| Compound | Space group | Method | Weight loss as bromine in the first decomposition step [%] |
|---|---|---|---|
| Ca4BiBr5 | C2/m | r2SCAN+rVV10 | 52.0 |
| Hf2Br6Cl | C2 | r2SCAN+rVV10 | 18.3 |